DFT results

VWO4 (Pmc2_1, #26), on the lattice of TiVO4 by r²SCAN-L => density of states N(E) averaged over approximately E_F ± 0.4 eV 0.375 states/eV per atom, spin polarization near E_F 42.64 %, maximum local spin moment 1.708 Bohr magnetons
Hf3TiP4 (P-3m1, #164) by DFT (PBEsol) => density of states N(E) averaged over approximately E_F ± 0.4 eV 0.301 states/eV per atom, E − E(P3m1 ordering) 2.738 meV per atom